Computed values

With DD-PBE0 on HSE06 geometries, we obtain for a complex of substitutional F on the O site and substitutional Y on the Al site in alpha-alumina [R-3c] (charge 0, spin 1/2, about C1 symmetry, nucleus: Al with 5 O at 1.78 to 2.11 Å, 2.73 Å from the atom with the most spin) (remark: this charge is never the stable one) a quadrupole coupling constant CQ(²⁷Al) of -13.5 MHz and a Voronoi atomic spin population ρ of 0.303 electrons.